1. TlGa<sub>2</sub>Al<sub>3</sub>As<sub>6</sub> (#156): DFT-PBEsol formation energy -0.26 eV per atom
2. Ba<sub>2</sub>Ag<sub>3</sub>P (#25): PET-OMat-S (machine-learned potential) volume 28.9 Å³ per atom
3. Mg<sub>2</sub>Zn<sub>2</sub>S<sub>3</sub>Te (#156): DFT-PBEsol volume 23.0 Å³ per atom
4. Ti2CuAl9 (P-3m1): DFT-r2SCAN density 3.628 g/cm³, mean distance to the nearest neighbour 2.753 Å, lattice constant a 5.530 Å, lattice constant c 6.949 Å, mean distance from the Ti site to its 12 nearest neighbours 2.795 Å